Ta3Ir3RuAl (I4/mmm)
functional: TM
remark: doubtful
mixing enthalpy with respect to P4/mmm Ta3Ru4Al and P4/mmm Ta3Ir4Al: 26.85 meV atom⁻¹

AlIrRu3Ta3 (I4mm)
functional: PET-OMat-S (machine-learned potential)
remark: doubtful: the cell and its end members may not have kept one structure
mixing enthalpy with respect to P4/mmm Ta3Ru4Al and P4/mmm Ta3Ir4Al: 33.40 meV atom⁻¹